First-principles data

Formula & Symmetry & Theory & Formation enthalpy [eV/atom] \\
\hline
Ni5Ir2GaSi2 & P4/mbm & r2SCAN & -0.38 \\
orthorhombic Ag$_2$HgGeSe$_2$S$_2$ & Fmm2 & r2SCAN+rVV10 & -0.24 \\
monoclinic Y$_6$BiSb$_2$Te$_3$ & C2/m & r2SCAN+rVV10 & -1.47 \\
KBaAuS2 & P2/c, monoclinic & r2SCAN+rVV10 & -1.44 \\
monoclinic Mn$_2$P$_4$O$_{13}$ & P2$_1$/c & r2SCAN+U & -2.33 \\
triclinic BaAuF$_6$ & P-1 & r2SCAN & -2.31 \\
monoclinic Gd(NO$_3$)$_3$ & P2$_1$/c & r2SCAN+rVV10 & -1.07 \\
orthorhombic LaZrBi$_3$ & Pbcm & r2SCAN+rVV10 & -0.73 \\
monoclinic Li$_4$Y$_3$VO$_8$ & C2 & r2SCAN+U & -2.99 \\
Rb3GeF7 & R-3m & r2SCAN & -2.96 \\
CaCu4Ga & Cmmm & r2SCAN & -0.21 \\
monoclinic CaTa$_2$O$_3$(PO$_4$)$_2$ & C2/c & r2SCAN & -2.96 \\
tetragonal MgTiIr$_2$ & P4/mmm & r2SCAN & -0.85 \\
monoclinic C$_4$H$_{14}$N$_2$O$_6$P$_2$Zn$_2$ & P2$_1$/c & r2SCAN+rVV10 & -0.85 \\
Yb2YSbO6 & P21/c & r2SCAN & -2.90 \\
triclinic C$_{16}$H$_{10}$BrNO$_4$ & P-1 & r2SCAN+rVV10 & -0.06 \\
rhombohedral TlBiIn$_2$I$_6$ & R3 & r2SCAN+rVV10 & -0.49 \\
triclinic C$_{32}$H$_{16}$GeI$_2$N$_8$ & P-1 & r2SCAN+rVV10 & 0.04 \\
orthorhombic Sr$_2$Au$_4$In$_5$ & Immm & r2SCAN & -0.49 \\
tetragonal PuSn$_4$Te$_5$ & I4/mmm & r2SCAN+rVV10 & -0.50 \\
monoclinic Sr$_6$Bi$_2$PS & P2$_1$/c & r2SCAN+rVV10 & -1.34 \\
tetragonal V$_3$Ni$_{12}$Zn & P4/mmm & r2SCAN & -0.19 \\
orthorhombic YPoI & Pmmn & r2SCAN+rVV10 & -1.46 \\
rhombohedral Y$_2$NiIr$_3$ & R-3m & r2SCAN & -0.79 \\